Pt₄GaSi in P4/mmm, No. 123 was studied in r²SCAN, where its L* (CIELAB colour) equals 83, its CIELAB a* equals -4, its color parameter b* equals 8 and its metric chroma C*ab equals 9.